Li4B3C5 (P63/mmc, No. 194) by DFT-r2SCAN => compression modulus 172 GPa